First-principles data

Gd$_{2}$O$_{2}$Sb [I4/mmm, no. 139]; DFT-PBEsol; N(E) within ~0.2 eV of E$_{F}$: 0.146 states/eV per atom; spin polarization P close to the Fermi level: -6.55 %; maximum site-projected spin moment: 6.769 μB
HfPtSnTe$_{6}$ [P3m1, no. 156], under 1.5 GPa pressure; r²SCAN+D3(BJ); N(E) within ~0.2 eV of E$_{F}$: 0.305 states/eV per atom